Computed values

Calculations on Ag substituting for Nb in InNbO4 (space group P2/c) (1 in 4) with DD-r2SCANH (remark: doubtful) yield a theoretical widest gap near the Fermi level of 2.634 eV.
Calculations on the (110) face of RhAsS (space group P2_13) (film 4.1 angstroms in thickness) with PBEsol yield a surface energy of 1.61 J/m².
With r2SCAN+D3(BJ), we obtain for a two-dimensional crystal of ordered WS1.5Se0.5 (space group P2_1/m) (1 layer thick) a theoretical band gap of 1.89 eV.
Calculations on Y-site La in YPd7 (space group Fm-3m) (1/4 substitution) with r²SCAN yield a lattice constant a of 8.020 Å, a mean distance from the doped site to its 12 nearest neighbours of 2.867 Å and a change in volume per atom of 0.939 %.